First-principles data

intermetallic AuAg in Pmma, (110) face, 12.2 Å film; r²SCAN+SOC; work function: 4.64 eV
Rb₂TiBr₄I₂ in C2/m; MS0 (remark: doubtful); harmonic mean of the directional hole effective masses: 1.585 m₀
barium strontium silver antimonide (BaSrAg₂Sb₂) in P-3m1; B1WC; calculated max. energy gap near EF: 0.662 eV; calculated highest occupied to lowest unoccupied eigenvalue gap: 0.662 eV
stibnite diantimony trisulfide in Pnma, Hf at the Sb position (Hf_Sb) (3-fold site), 1 in 16; DFT (LDA) (remark: doubtful: it includes the strain energy of another functional's geometry); ΔE_sub: -3.20 eV
magnesium zinc oxide (Mg₅ZnO₆) in P-4m2, (110) face, 7.9 Å film; DFT-HSE06; ionization potential: 5.99 eV
Na3H2I, (100) film, about 9 Å thick (on the ordered crystal's own axes), with Rb for the outermost Na; DFT-r2SCAN; electron affinity χ: 0.47 eV
intermetallic Co₄Pt₅Ni₄ in I4/m, (100) face, 9.4 Å film; DFT-r2SCAN; density of states within about 0.2 eV of the Fermi energy: 0.842 states/eV per atom; spin polarisation near the Fermi level: -62.30 %; largest single-site spin moment (m_max): 2.305 μB
zirconium tin silicide (Zr₅Sn₃Si) in P6₃/mcm, As at the Sn position (As_Sn), 1 in 12; DFT-r2SCAN; ΔE_sub: -0.87 eV
magnesium copper nickel oxide (Mg₅CuNi₂O₈) in P4/mmm, neutral antisite Mg on the Ni sublattice (Mg_Ni) (site 2 of 2), 32-atom cell; DFT-r2SCAN (remark: doubtful); avg. 1NN radial relaxation around the defect (+ outward, − inward): -0.008 angstrom; maximum change in position of a host atom: 0.016 angstrom
intermetallic AgIn₄ in I4/mmm, (110) face, 9.3 Å film; WC (remark: doubtful); density of states within about 0.2 eV of the Fermi energy: 0.453 states/eV per atom
lanthanum bismuth telluride (La₂BiTe) in R-3m; DFT-r2SCAN; formation energy: -1.60 eV per atom
W₂S₃Se in P3m1, Ta at the W position (Ta_W) (next to 3 S and 3 Se), 25% Ta; rev-vdW-DF2 (remark: doubtful); net magnetic moment of the simulation cell (spin only): 0.120 μB; largest single-site spin moment (m_max): 0.050 μB